DFT results

MgTiIrCu (space group F-43m) was studied in DFT (r2SCAN), where its plasma energy ħω_p equals 4.58 eV, its r.m.s. Fermi speed equals 4.56 ×10⁵ m/s and its λ × ρ_0 equals 10.9 ×10⁻¹⁶ Ω m². Within DFT (r2SCAN), BaPt3GeSb (space group Cmcm) is found to have a plasma energy ħω_p of 3.20 eV, a r.m.s. Fermi speed of 5.04 ×10⁵ m/s, a λ × ρ_0 of 26.6 ×10⁻¹⁶ Ω m², a minimum unscreened plasma frequency of 2.72 eV, a maximum plasma frequency of 3.67 eV and an electrical resistivity times electron mean free path (ρ·λ) for transport along the best axis of 23.4 ×10⁻¹⁶ Ω m². CaPt2Ga4 (space group Pnma) was studied in DFT (r2SCAN), where its plasma energy ħω_p equals 4.31 eV, its r.m.s. Fermi speed equals 5.87 ×10⁵ m/s, its λ × ρ_0 equals 16.5 ×10⁻¹⁶ Ω m², its minimum unscreened plasma frequency equals 2.55 eV, its maximum plasma frequency equals 6.08 eV and its electrical resistivity times electron mean free path (ρ·λ) for transport along the best axis equals 8.90 ×10⁻¹⁶ Ω m². Within r2SCAN+rVV10, La2ScSb2 (space group P4/mbm) is found to have a plasma energy ħω_p of 1.98 eV, a r.m.s. Fermi speed of 2.27 ×10⁵ m/s, a λ × ρ_0 of 34.5 ×10⁻¹⁶ Ω m², a minimum unscreened plasma frequency of 1.73 eV, a maximum plasma frequency of 2.09 eV and an electrical resistivity times electron mean free path (ρ·λ) for transport along the best axis of 32.2 ×10⁻¹⁶ Ω m². Within DFT (r2SCAN), Ti2Co3In (space group P-3m1) is found to have a plasma energy ħω_p of 2.44 eV, a r.m.s. Fermi speed of 3.00 ×10⁵ m/s, a λ × ρ_0 of 26.9 ×10⁻¹⁶ Ω m², a minimum unscreened plasma frequency of 2.38 eV, a maximum plasma frequency of 2.54 eV and an electrical resistivity times electron mean free path (ρ·λ) for transport along the best axis of 25.5 ×10⁻¹⁶ Ω m². Ta2NiGa3 (space group P6_3/mmc) was studied in DFT (r2SCAN), where its plasma energy ħω_p equals 3.13 eV, its r.m.s. Fermi speed equals 4.03 ×10⁵ m/s, its λ × ρ_0 equals 21.4 ×10⁻¹⁶ Ω m², its minimum unscreened plasma frequency equals 2.47 eV, its maximum plasma frequency equals 4.14 eV and its electrical resistivity times electron mean free path (ρ·λ) for transport along the best axis equals 12.3 ×10⁻¹⁶ Ω m². Within DFT (r2SCAN), Ag3Au12Al (space group P4/mmm) is found to have a plasma energy ħω_p of 7.01 eV, a r.m.s. Fermi speed of 10.8 ×10⁵ m/s, a λ × ρ_0 of 11.2 ×10⁻¹⁶ Ω m², a minimum unscreened plasma frequency of 6.79 eV, a maximum plasma frequency of 7.12 eV and an electrical resistivity times electron mean free path (ρ·λ) for transport along the best axis of 10.8 ×10⁻¹⁶ Ω m². BaCoSi2 (space group R-3m) was studied in DFT (r2SCAN), where its plasma energy ħω_p equals 3.52 eV, its r.m.s. Fermi speed equals 4.97 ×10⁵ m/s, its λ × ρ_0 equals 20.8 ×10⁻¹⁶ Ω m², its minimum unscreened plasma frequency equals 2.01 eV, its maximum plasma frequency equals 4.07 eV and its electrical resistivity times electron mean free path (ρ·λ) for transport along the best axis equals 16.1 ×10⁻¹⁶ Ω m².